Q: What does PBE-D4 give for SiO2 with the STF topology at 325 K and 8 bar (Cl2 only)?
A: The isosteric heat of adsorption is 37.0 kJ/mol, the barrier to diffusion through the crystal is 2.90 RT and the common logarithm of the Henry constant in mmol per gram per bar is 2.31.